First-principles data

O vacancy with 2 N in place of 2 O beside it near the interface of amorphous Al2O3 on β-Ga2O3(-201), interface 1, 1.1 Å deep in β-Ga$_2$O$_3$
functional: TASK
remark: one site in one model; involves a charge at which two N have bonded as N2 or its anion; the defect moves or rebonds away from this site; includes a wider rearrangement of the stack; the same calculation in HSE06 missed its lab check
transition level above valence band of β-Ga2O3 (+6/+4): 1.08 eV

missing O atom near the interface of noncrystalline SiO$_2$ with the β-Ga$_2$O$_3$(010) surface, 0.8 Å into the β-Ga2O3 from interface 1, at a site bonded to 2 Ga + 1 Si
functional: HISS
remark: one site in one model; includes a wider rearrangement of the stack; the same calculation in HSE06 missed its lab check
transition level above valence band of β-Ga2O3 (+2/0): 3.68 eV